Simulation summary

| Formula | Symmetry | System | Theory | Work function [eV] |
|---|---|---|---|---|
| FeB-type titanium monosilicide | - | (001) surface plane, 7.4-Å-thick slab | rev-vdW-DF2 | 4.2 |
| orthorhombic NiGe | Pnma | (100) surface, 8.0 Å film | DFT-PBEsol | 4.7 |
| HfCoIrSi2 | Cmme | (110) surface, 4.8 Å film | DFT-PBEsol | 4.7 |
| VHf2C3 | C2/m, no. 12 | (100) surface plane, 13.5-Å-thick slab | DFT-PBE | 3.9 |
| Al4CuRu | P4/mmm, no. 123 | (101) surface plane, 6.7-Å-thick slab | DFT-r2SCAN | 4.3 |
| AgW4 | I4/mmm, no. 139 | (110) surface plane, 4.6-Å-thick slab | DFT (LDA) | 4.8 |
| FeCo | - | (110) film, slab thickness of about 10 Å | DFT-PBE | 4.9 |
| ZrTiN2 | R-3m | (11-20) surface, 7.8 Å film | DFT-PBE | 2.9 |